r2SCAN with HSE06 band edges predicts that the Y self-interstitial in cubic pyrochlore Y2Ge2O7 (remark: further charges may be stable) has a no. of unpaired e⁻ (charge +3) of 0.00, a no. of unpaired e⁻ (charge +2) of 1 and a no. of unpaired e⁻ (charge +1) of 0.00.
r2SCAN with HSE06 band edges gives interstitial H in TmMoO4F [C2/m] a no. of unpaired e⁻ (charge +1) of 0.00, a no. of unpaired e⁻ (charge 0) of 1 and a no. of unpaired e⁻ (charge -1) of 0.00.
r2SCAN with HSE06 band edges gives the O self-interstitial in tetragonal Zn2SnO4 [P4122] (remark: further charges may be stable) a no. of unpaired e⁻ (charge +1) of 1, a no. of unpaired e⁻ (charge 0) of 0.00 and a no. of unpaired e⁻ (charge -2) of 0.00.
r2SCAN with HSE06 band edges gives V on Lu's site in LaLuO3 [Pnma] a no. of unpaired e⁻ (charge +2) of 0.00, a no. of unpaired e⁻ (charge +1) of 1, a no. of unpaired e⁻ (charge 0) of 2 and a no. of unpaired e⁻ (charge -1) of 3.
r2SCAN with HSE06 band edges gives a B-for-Ge substitution in monoclinic Sr2GaGeN [P21/m] (remark: further charges may be stable) a no. of unpaired e⁻ (charge 0) of 1 and a no. of unpaired e⁻ (charge -1) of 0.00.
r2SCAN with HSE06 band edges predicts that Sn on In's site in Sr2InNbO6 [P21/c] has a no. of unpaired e⁻ (charge +1) of 0.00, a no. of unpaired e⁻ (charge 0) of 1 and a no. of unpaired e⁻ (charge -1) of 0.00.
r2SCAN with HSE06 band edges gives a N-site vacancy in tetragonal BaZrN2 [P4/nmm] (crystallographic site 2c, frac. coords. [0.25, 0.25, 0.68]) (remark: further charges may be stable) a no. of unpaired e⁻ (charge +2) of 1 and a no. of unpaired e⁻ (charge +1) of 0.00.
r2SCAN with HSE06 band edges predicts that a Zn-on-Si antisite in Zn2SiO4-III (remark: further charges may be stable) has a no. of unpaired e⁻ (charge 0) of 2, a no. of unpaired e⁻ (charge -1) of 1 and a no. of unpaired e⁻ (charge -2) of 0.00.
r2SCAN with HSE06 band edges gives a Ti-site vacancy in tetragonal BaSr3Ti4O12 [P4/mmm] (2h site at (0.5, 0.5, 0.13)) (remark: By its imaginary polar vibration the perfect crystal would distort at 0 K, and these numbers are for the undistorted form) a no. of unpaired e⁻ (charge +2) of 0.00, a no. of unpaired e⁻ (charge +1) of 1, a no. of unpaired e⁻ (charge 0) of 0.00 and a no. of unpaired e⁻ (charge -4) of 0.00.
r2SCAN with HSE06 band edges gives a N-for-O substitution in tetragonal CaCu2O4 [I41/a] a no. of unpaired e⁻ (charge +1) of 0.00 and a no. of unpaired e⁻ (charge 0) of 1.
r2SCAN+rVV10 with HSE06 band edges gives a C-for-Sb substitution in orthorhombic BaCaMgSbP [Cmc21] (remark: further charges may be stable) a no. of unpaired e⁻ (charge +2) of 1, a no. of unpaired e⁻ (charge 0) of 1 and a no. of unpaired e⁻ (charge -1) of 0.00.
r2SCAN with HSE06 band edges predicts that a Si-for-Ga substitution in tetragonal Sr2GaTaO6 [I4/m] (remark: further charges may be stable) has a no. of unpaired e⁻ (charge +1) of 0.00 and a no. of unpaired e⁻ (charge 0) of 1.
r2SCAN with HSE06 band edges predicts that a C-on-Al antisite in rhombohedral Al4C3 [R-3m] (crystallographic site 6c, frac. coords. [0, 0, 0.13]) has a no. of unpaired e⁻ (charge +1) of 0.00 and a no. of unpaired e⁻ (charge 0) of 1.
r2SCAN with HSE06 band edges predicts that Ga vacancy in CuZn2GaS4 [I-42m] has a no. of unpaired e⁻ (charge +2) of 1, a no. of unpaired e⁻ (charge +1) of 0.00, a no. of unpaired e⁻ (charge 0) of 1, a no. of unpaired e⁻ (charge -1) of 2, a no. of unpaired e⁻ (charge -2) of 1 and a no. of unpaired e⁻ (charge -3) of 0.00.
r2SCAN+rVV10 with HSE06 band edges gives a Co-for-Cu substitution in orthorhombic BaYCuSe3 [Cmcm] (remark: further charges may be stable) a no. of unpaired e⁻ (charge +1) of 3 and a no. of unpaired e⁻ (charge 0) of 2.
r2SCAN with HSE06 band edges gives a Sb-on-F antisite in tetragonal SrMgSbF [P4/nmm] a no. of unpaired e⁻ (charge +2) of 0.00, a no. of unpaired e⁻ (charge +1) of 1, a no. of unpaired e⁻ (charge 0) of 0.00 and a no. of unpaired e⁻ (charge -1) of 1.